Calculated properties

Task: estimate the r2SCAN+U result for Ba$_{2}$CoIr$_{3}$O$_{12}$ in #12.
Answer: average net Bader charge per Ba atom 1.70 e, average net Bader charge per Co atom 1.70 e, average net Bader charge per Ir atom 2.18 e and average net Bader charge per O atom -0.97 e